First-principles data

[harmonic transition-state theory on optB88-vdW//rev-vdW-DF2] SiHCl₃* → SiHCl₂* + Cl* on I-precovered, Si-terminated TaSi₂(101̄2) (6.5 I/nm²), 1.53 nm² surface supercell (remark: the same calculation in rev-vdW-DF2 missed its lab check on clean surfaces' barriers; the surface itself rearranges; the layer rearranges into a higher form than its reference, and a lower one may exist; the search may have missed a lower arrangement of the layer): base-10 logarithm of the reaction probability per incident gas molecule at 300 °C, if not blocked by the layer = -26.4
[harmonic transition-state theory on rev-vdW-DF2] reaction Rh(EtCp)(cod)* → Rh(cyclo[C(CHCH3)CHCHCHCH])(cod)* + H* on Rh(211) precovered with 1.1 (EtCp) per nm², 1.78 nm² cell, cod: 1,5-cyclooctadiene (remark: this method missed its lab check on clean surfaces' barriers; may be too fast, as any rise to the separated fragments isn't counted): base-10 logarithm of the reaction probability per incident gas molecule at 300 °C, if not blocked by the layer = 0.0
[harmonic transition-state theory on rev-vdW-DF2] reaction AlH3(N(CH3)3)* → AlH3* + N(CH3)3* on Ir(111) precovered with 3.1 acac per nm², 1.61 nm² cell, acac: acetylacetonate (remark: this method missed its lab check on clean surfaces' barriers; the layer has a lower arrangement that the search missed; the barrier may be far too high, as the path may not begin at the reactant's lowest pose; the layer rearranges into a higher form than its reference, and a lower one may exist; the search may have missed a lower arrangement of the layer; any barrier to entering the layer is left out; only an estimate, as no saddle converged; may be too fast, as any rise to the separated fragments isn't counted): base-10 logarithm of the reaction probability per incident gas molecule at 300 °C, if not blocked by the layer = 0.0
[harmonic transition-state theory on r2SCAN+rVV10//rev-vdW-DF2] reaction Ni(dmap)2* → Ni(dmap)* + dmap* on Al/Ni-terminated NiAl(110) precovered with 4.9 C2H5 per nm², 1.64 nm² cell, dmap: 1-dimethylamino-2-propoxide (remark: the same calculation in rev-vdW-DF2 missed its lab check on clean surfaces' barriers; the layer rearranges into a higher form than its reference, and a lower one may exist; any barrier to entering the layer is left out; the saddle is mainly another motion than the bond's breaking; may be too fast, as any rise to the separated fragments isn't counted; DFT didn't follow the whole path): base-10 logarithm of the reaction probability per incident gas molecule at 300 °C, if not blocked by the layer = -4.4
[harmonic transition-state theory on rev-vdW-DF2] cleavage of SiH₃Cl* into SiH₂Cl* + H* on a CoSi₂(111) slab terminated by Si and pre-covered by 1.8 PF₃ per nm², 1.12 nm² surface supercell (remark: this method missed its lab check on clean surfaces' barriers; any barrier to entering the layer is left out; the saddle is mainly another motion than the bond's breaking; DFT didn't follow the whole path): base-10 logarithm of the reaction probability per incident gas molecule at 300 °C, if not blocked by the layer = -4.1
[harmonic transition-state theory on r2SCAN+rVV10//rev-vdW-DF2] decomposition of IrF₆* to IrF₅* + F* on the Al/Ir termination of IrAl(110) in the presence of preadsorbed aluminum (3.9 atoms/nm²), 1.02 nm² surface supercell (remark: the same calculation in rev-vdW-DF2 missed its lab check on clean surfaces' barriers; only an estimate, as no saddle converged; may be too fast, as any rise to the separated fragments isn't counted): log10 γ at 300 °C, γ = reaction probability per gas-surface collision = 0.0
[harmonic transition-state theory on r2SCAN+rVV10//rev-vdW-DF2] reaction Cu(hfac)(cod)* → Cu(cod)* + hfac* on Al-terminated θ-CuAl2(001) precovered with 15.9 Al per nm², 1.83 nm² cell, cod: 1,5-cyclooctadiene, hfac: hexafluoroacetylacetonate (remark: the same calculation in rev-vdW-DF2 missed its lab check on clean surfaces' barriers; the saddle has no imaginary mode on a rigid slab; may be too fast, as any rise to the separated fragments isn't counted): log10 γ at 300 °C, γ = reaction probability per gas-surface collision = 0.0
[harmonic transition-state theory on RPBE//rev-vdW-DF2] Si₂Cl₆* → SiCl₂SiCl₃* + Cl* on Co/Si-terminated CoSi(100) with 3.4 preadsorbed CO per nm², 1.17 nm² surface supercell (remark: any barrier to entering the layer is left out; may be too fast, as any rise to the separated fragments isn't counted): base-10 logarithm of the reaction probability per incident gas molecule at 300 °C, if not blocked by the layer = -16.3
[harmonic transition-state theory on optB88-vdW//rev-vdW-DF2] reaction ScCp3* → Sc(cyclo[CCHCHCHCH])Cp2* + H* on Al/Sc-terminated Al3Sc(111) precovered with 10.3 Sc per nm², 2.03 nm² surface supercell (remark: the same calculation in rev-vdW-DF2 missed its lab check on clean surfaces' barriers; the barrier may be far too high, as the top wasn't joined to the reactant; no saddle, as the path falls straight to the products; may be too fast, as any rise to the separated fragments isn't counted; further bonds break past the saddle): log10 γ at 300 °C, γ = reaction probability per gas-surface collision = 0.0
[harmonic transition-state theory on rev-vdW-DF2] chd(ads) → cyclo[CH₂CHCHCHCHCH](ads) + H(ads) on F-precovered Ru(0001) (11.8 F per nm²), 1.02 nm² cell, chd: 1,3-cyclohexadiene (remark: this method missed its lab check on clean surfaces' barriers; the barrier may be too low, as DFT didn't follow the whole path; any barrier to entering the layer is left out; may be too fast, as any rise to the separated fragments isn't counted): base-10 logarithm of the reaction probability per incident gas molecule at 300 °C, if not blocked by the layer = -0.1
[harmonic transition-state theory on rev-vdW-DF2] cleavage reaction H₂O₂(a) → 2 OH(a) on the CO-covered Mo(110) facet (12.5 CO per square nanometre), 1.12 nm² surface supercell (remark: this method missed its lab check on clean surfaces' barriers; any barrier to entering the layer is left out; no saddle was found on the path): base-10 logarithm of the reaction probability per incident gas molecule at 300 °C, if not blocked by the layer = -0.2
[harmonic transition-state theory on optB88-vdW//rev-vdW-DF2] the reaction AlH3(N(CH3)3)* → AlH3* + N(CH3)3* on Al-terminated γ-TiAl(110) precovered with 7.3 Br per nm², 1.37 nm² cell (remark: the same calculation in rev-vdW-DF2 missed its lab check on clean surfaces' barriers; the layer has a lower arrangement that the search missed; the barrier may be too high, as the path starts above the reactants' lowest state; the saddle has no imaginary mode on a rigid slab; the surface itself rearranges; counts from the reactant's rearranged layer; the top may be too high, as its layer is in a higher form than the reactant's; may include a further rebuilding of the surface; any barrier to entering the layer is left out; may be too fast, as any rise to the separated fragments isn't counted): base-10 logarithm of the reaction probability per incident gas molecule at 300 °C, if not blocked by the layer = 0.0